crystal & symmetry & case & method & result \\
\hline
PtNiSi$_2$ (010) surface & Pmc2$_1$ & d$_{slab}$ = 11.7 Å & DFT-PBEsol & average DOS within approximately ±0.2 eV of the Fermi level 0.506 states/eV per atom \\
ordered Sc$_{0.5}$Al$_{0.5}$N (10-10) surface & R-3m & d$_{slab}$ = 4.4 Å & DFT-PBEsol & γ$_{surf}$ 2.9 J/m2 \\